crystal  symmetry  case  functional  remark  result
boron nitride  F$\bar{4}$3m, cubic  In at the B position (InB), neutral, defect concentration 1 × 10²⁰ cm⁻³  HSE06 (partly with r2SCAN force constants) + T-matrix and Boltzmann transport  the same calculation in r2SCAN missed its lab check; from a small supercell, whose images affect the defect strongly  mean phonon-defect scattering rate (3 THz) 3.6 ns⁻¹; mean phonon-defect scattering rate (4 THz) 30 ns⁻¹; mean phonon-defect scattering rate (6 THz) 550 ns⁻¹; mean phonon-defect scattering rate (8 THz) 82 ns⁻¹; mean phonon-defect scattering rate (12 THz) 71 ns⁻¹; mean phonon-defect scattering rate (16 THz) 110 ns⁻¹
corundum (aluminium oxide)  -  P at the Al position (PAl), neutral, defect concentration 1 × 10²⁰ cm⁻³  HSE06 (partly with r2SCAN force constants) + T-matrix and Boltzmann transport  the same calculation in r2SCAN missed its lab check  mean phonon-defect scattering rate (2 THz) 0.57 ns⁻¹; mean phonon-defect scattering rate (3 THz) 3.4 ns⁻¹; mean phonon-defect scattering rate (4 THz) 14 ns⁻¹; mean phonon-defect scattering rate (6 THz) 170 ns⁻¹; mean phonon-defect scattering rate (8 THz) 160 ns⁻¹; mean phonon-defect scattering rate (12 THz) 150 ns⁻¹